Computed values

According to DD-r2SCANH, orthorhombic Mg₇PTe₈ in Fmm2, orthorhombic (near configuration) has a calculated widest gap near the Fermi level of 1.646 eV and a calculated gap between filled and empty levels of 1.646 eV.